With PBE, we obtain for orthorhombic PtNiSi2 (platinum nickel silicide) (Pmc21) a density of states N(E) averaged over approximately EF ± 0.2 eV of 0.240 states/eV per atom.
With r²SCAN, we obtain for the (11-20) surface of PtAu (P-6m2) (7.0 Å film) (remark: doubtful) a density of states N(E) averaged over approximately EF ± 0.2 eV of 0.647 states/eV per atom.
Calculations on the (001) surface of PtGe2 (Pnnm) (11.7 Å film) with PBEsol yield a density of states N(E) averaged over approximately EF ± 0.2 eV of 0.482 states/eV per atom.
With PBE, we obtain for the (010) surface of Ti2AlSi3 (Amm2) (7.2 Å film) a density of states N(E) averaged over approximately EF ± 0.2 eV of 0.612 states/eV per atom.
Calculations on a (100) film of SrSnP (about 9 Å thick (on the ordered crystal's own axes)) with PBEsol yield a density of states N(E) averaged over approximately EF ± 0.2 eV of 0.335 states/eV per atom.
Calculations on a (100) film of LaGaAl (about 13 Å thick (on the ordered crystal's own axes), with Sn for the outermost Al) with vdW-DF-C09 yield a density of states N(E) averaged over approximately EF ± 0.2 eV of 0.906 states/eV per atom.
Calculations on the (100) surface of WMoN2 (Pnnm) (9.8 Å film) with LDA yield a density of states N(E) averaged over approximately EF ± 0.2 eV of 0.472 states/eV per atom.
Calculations on WC-type WN(11-20) surface (9.9 Å film) with PBEsol yield a density of states N(E) averaged over approximately EF ± 0.2 eV of 0.454 states/eV per atom.
With PBEsol, we obtain for the (10-10) surface of hcp Ni (P63/mmc) (8.5 Å film) a density of states N(E) averaged over approximately EF ± 0.2 eV of 1.808 states/eV per atom, a DOS spin polarization near EF of -80.39 % and a largest local spin magnetic moment μ_spin of 0.678 μ_B.
Calculations on bcc Fe(111) surface (7.4 Å film) with PBE (remark: doubtful) yield a density of states N(E) averaged over approximately EF ± 0.2 eV of 1.130 states/eV per atom.
Calculations on tetragonal Ir-Rh compound Ir3Rh(100) surface (I4/mmm) (5.7 Å film) with PBE yield a density of states N(E) averaged over approximately EF ± 0.2 eV of 1.298 states/eV per atom.
Calculations on a (11-20) slab of Hf-Zr compound HfZr (about 10 Å thick, with Mg for the outermost Hf) with r2SCAN+SOC yield a density of states N(E) averaged over approximately EF ± 0.2 eV of 0.899 states/eV per atom.